## Ni2PtTe6 (C2/m)
r²SCAN+rVV10 results
Ni–Te nearest-neighbor distance: 2.58 angstrom
Pt–Te nearest-neighbor distance: 2.68 angstrom

## LiAgTe (#216)
r2SCAN results
Ag–Te nearest-neighbor distance: 2.86 angstrom
Li–Te nearest-neighbor distance: 2.86 angstrom

## CaAgF₅ (#2)
r2SCAN results
Ag–F nearest-neighbor distance: 1.92 angstrom
Ca–F nearest-neighbor distance: 2.16 angstrom

## CaFe₂Al₂B (#123)
r2SCAN results
Fe–B nearest-neighbor distance: 2.01 angstrom
Fe–Al nearest-neighbor distance: 2.47 angstrom
Ca–B nearest-neighbor distance: 2.82 angstrom

## RbK₂InI₄ (#10)
r²SCAN+rVV10 results
K–I nearest-neighbor distance: 3.47 angstrom
In–I nearest-neighbor distance: 3.52 angstrom
Rb–I nearest-neighbor distance: 3.59 angstrom

## MgZr₂Pt₉ (#123)
r2SCAN results
Zr–Pt nearest-neighbor distance: 2.79 angstrom
Mg–Pt nearest-neighbor distance: 2.80 angstrom
nearest-neighbour Pt–Pt distance: 2.80 angstrom

## C₁₆H₁₃ClO₂ (#1)
r²SCAN+rVV10 results
H–O nearest-neighbor distance: 0.98 angstrom
C–H nearest-neighbor distance: 1.08 angstrom
C–O nearest-neighbor distance: 1.23 angstrom
nearest-neighbour C–C distance: 1.34 angstrom
C–Cl nearest-neighbor distance: 1.73 angstrom

## MnFeCo₂Ir₂Ga₂ (#115)
r2SCAN results
Co–Ga nearest-neighbor distance: 2.54 angstrom
Fe–Co nearest-neighbor distance: 2.54 angstrom
Fe–Ir nearest-neighbor distance: 2.55 angstrom
Ir–Ga nearest-neighbor distance: 2.55 angstrom
Mn–Ir nearest-neighbor distance: 2.56 angstrom